{"compound": "amorphous GeSe", "system": "reaction Ge-Ge + H2O → Ge-OH + H-Ge of one molecule with one Ge-Ge bond, at one 2.5 Å bond picked as typical, with the attacked Ge bonded to 2 Se and 2 Ge, and the leaving Ge to 2 Se and 2 Ge at angles of 92°, 99° and 144° to the bond, at the transition state", "method": "r²SCAN+rVV10", "remark": "a learned potential made the glass", "Bader charge of the attacked Ge [e]": 0.99, "Bader charge of the leaving Ge [e]": 0.57, "Bader charge of the molecule's O [e]": -1.21, "Bader charge of the transferred H [e]": 0.15}